Task: estimate the DFT (PBEsol) result for the B2 KCl(110) surface (7.9-Å-thick slab).
Answer: surface energy σ 0.21 J m⁻²
Experimentally, KCl (Fm-3m) has a surface energy of 0.11 J/m² (298 K).